DFT results

Task: estimate the r2SCAN result for sodium bismuth fluoride (space group #166).
Answer: magnetization M 0.00 μB per atom

Q: What does r2SCAN+rVV10 give for LiSbS$_{2}$ (space group #36)?
A: The magnetization M is 0.00 μB per atom.